Calculated properties

At the HSE06 level, tetragonal MgRuSbO₆ in P4₂nm shows a calculated band gap Eg of 1.90 eV.

At the HSE06 level, orthorhombic Mn₃O₂F₄ in Pmn2₁ shows a calculated band gap Eg of 1.25 eV.

At the HSE06 level, orthorhombic ZrOF₂ in Pnna shows a calculated band gap Eg of 6.32 eV.

At the HSE06 level, monoclinic Ba₂CeThN₄ in P2/m shows a calculated band gap Eg of 0.94 eV.

According to HSE06, MgZnSe2 in Pnma has a calculated band gap Eg of 3.13 eV.

According to r²SCAN+U, monoclinic CsFeGaF₆ in C2 has a calculated band gap Eg of 3.02 eV.

At the HSE06 level, hexagonal Sr₂Au₂SbAs in P-6m2 shows a calculated band gap Eg of 0.00 eV.

At the HSE06 level, rhombohedral BaZrBi₂ in R-3m shows a calculated band gap Eg of 0.00 eV.